Computed values

Crystal & Space group & Method & Remark & Result \\
\hline
CuAlTe2 & P-4m2 & HSE06 & - & enthalpy of formation -0.50 eV/atom \\
CaSnSiO5 & C2/c & r2SCAN & without LO-TO splitting & highest phonon wavenumber at q = 0 (without LO–TO splitting) 958 cm^-1 \\